formula, symmetry, system, functional, remark, result
Sr2UCu2S5, C2/m, "(010) surface, 3.9-Å-thick slab", DFT-r2SCAN, -, surface energy 0.7 J/m2
LaBiO3, P21/c, "(010) surface, 6.3-Å-thick slab", DFT-r2SCAN, -, ionization energy 5.1 eV
Zr4CuGa, P4/mcc, -, HSEsol, -, calculated band gap 0.0 eV
LaY3Sc4O12, Pm, "substitutional Ti on the Sc site (TiSc) (site 1 of 2), 1 out of 8", TPSSh, -, calculated widest gap near the Fermi level 3.236 eV; calculated gap between filled and empty levels 1.595 eV; net spin moment of the cell 1 μB; largest spin moment on one atom 0.797 μB
Pb4CdS5, I4, "(110) surface, 12.9-Å-thick slab", TM, -, ionization energy 4.5 eV
NaCaLuH6, P-6, "neutral O interstitial, 54-atom cell, from the pure elements", optB88-vdW, doubtful: it includes the strain energy of another functional's geometry, defect formation energy -3.7 eV
ordered In0.625Al0.375As0.25Sb0.75, Pm, "substitutional Se on the Sb site (SeSb) (site 1 of 6), 1 out of 12", optB88-vdW, doubtful: it includes the strain energy of another functional's geometry, substitution energy -0.4 eV
Mg2PtSn, P4/mmm, -, WC, -, mean Fermi velocity 7.410 10⁵ m/s
TiTaGe, P31m, "neutral Ti vacancy (VTi), 27 atoms per supercell", DFT-r2SCAN, -, mean outward shift of the defect site's first shell of neighbours -0.077 Å; largest shift of a host atom 0.499 Å
UAu2, P6/mmm, "(10-10) surface, 16.6 Å film", rVV10, not the ground state, work function 4.9 eV
GaBAl6N4As4, P1, -, DFT-HSE06, -, calculated band gap 0.7 eV
SnZrO3, R-3, "sheet, 1 ML", r2SCAN+rVV10, -, electron affinity 2.4 eV
CuBSe2, Pna21, "(010) surface, 11.0-Å-thick slab", DFT-r2SCAN, -, electron affinity 3.4 eV
CdZn5S4Se2, Pm, "substitutional Bi on the Se site (BiSe) (site 1 of 2), 1 out of 4", RS-DDH, doubtful, net spin moment of the cell 0.500 μB; largest spin moment on one atom 0.168 μB
Sr2AuZn3, Fmmm, -, r2SCAN+SOC, -, density of states within about 0.4 eV of the Fermi level 0.580 states/eV per atom
Ru4FeIr4, I4/mmm, "(101) surface, 3.4-Å-thick slab", DFT-PBEsol, -, surface energy 3.4 J/m2